First-principles data

When a Ga atom (neighbours O at 1.83, 1.87, 1.89 and 1.91 Å; nearest metal In at 2.79 Å; 3.52 Å from the defect) at interstitial H (charge +1; as a hydroxyl; nearest metals In at 2.7 Å, Zn at 2.8 Å, In at 2.8 Å, In at 3.1 Å and In at 3.1 Å) in amorphous InGaZnO4 (cooled at 270 K/ps) is calculated with LAK on r2SCAN geometries (remark: such values missed their lab check; a learned potential made the glass; includes a lasting rearrangement of the glass), the ⁷¹Ga quadrupole coupling constant (C_Q) is 17.9 MHz and the electric field gradient asymmetry parameter is 0.43.